Calculated properties

ZrTiGe (space group Ima2)
functional: r2SCAN meta-GGA
crystallographic density D$_{x}$: 6.439 g/cm³
average nearest-neighbour interatomic distance: 2.711 angstrom
cell length a: 5.255 angstrom
b lattice parameter: 6.455 angstrom
c: 6.438 angstrom
mean bond length at the Zr site for 15-fold coordination: 3.150 angstrom

Mg5Rh6Bi, (010) film, about 13 Å thick ({110} on the underlying cubic axes)
functional: MGGAC
density of electronic states g(E) within roughly 0.2 eV on either side of the Fermi level: 0.403 states/eV per atom

Cu$_{4}$Al$_{3}$ (space group R3m)
functional: DFT (PBEsol)
remark: without LO-TO splitting
highest optical phonon frequency at Γ: 336 cm^-1

Pd$_{3}$Ni (space group P4/mmm), neutral $\mathrm{Ni_{Pd}}$ defect (next to 4 Ni and 8 Pd), supercell size: 32 atoms, chemical potential limit: Pd-rich
functional: PET-OMat-S (machine-learned potential)
formation enthalpy: 0.18 eV

In$_{5}$Al$_{2}$As$_{7}$ (space group I-4m2), neutral $\mathrm{V_{As}}$ defect (site 3 of 4), relative to the pure elements, supercell of 28 atoms
functional: HSE06 hybrid DFT
remark: doubtful: it includes the strain energy of another functional's geometry
formation enthalpy: 3.37 eV

Rb$_{2}$As$_{3}$ (space group Fmmm), neutral $\mathrm{As_{i}}$ defect, simulation box of 30 atoms
functional: WC
calculated largest gap near E$_{F}$: 0.604 eV
calculated E$_{LUMO}$ − E$_{HOMO}$: 0.000 eV

LaCuNiGe$_{2}$ (space group I-4m2), (100)-oriented surface, 8.3 Å thick film
functional: r2SCAN meta-GGA
calculated energy band gap: 0.00 eV

Y$_{2}$Au (space group Pnma), (001)-oriented surface, 13.3 Å thick film
functional: HSE06 hybrid DFT
calculated energy band gap: 0.00 eV

Mg$_{2}$RuSn (space group P6$_{3}$/mmc)
functional: DFT (PBEsol)
density of electronic states g(E) within roughly 0.2 eV on either side of the Fermi level: 0.602 states/eV per atom
G$_{Hill}$: 38.94 GPa
isotropic Young's modulus in the Voigt–Reuss–Hill (VRH) scheme: 102.3 GPa
elastic stiffness c11: 180.4 GPa
elastic stiffness c12: 105.6 GPa
elastic stiffness c13: 40.32 GPa

Ti4CSb2P (space group P-3m1), neutral O interstitial, 32-atom cell
functional: DFT (PBEsol)
density of electronic states g(E) within roughly 0.4 eV on either side of the Fermi level: 0.566 states/eV per atom

Sr2OTe (space group Cmcm), (110) surface, 8.1 Å film
functional: HSE06 hybrid DFT
calculated E$_{g}$ (direct): 2.917 eV

Y$_{2}$Cr$_{2}$C$_{3}$ (space group C2/m), $\mathrm{P_{C}}$ defect (3-fold site), 1 of 12 replaced
functional: r²SCAN+rVV10
substitution energy: -0.69 eV